Simulation summary

Pt7Ge [Fm-3m], neutral platinum-site vacancy (VPt); r²SCAN with the RPA's correction; RPA-corrected platinum vacancy formation energy: 0.86 eV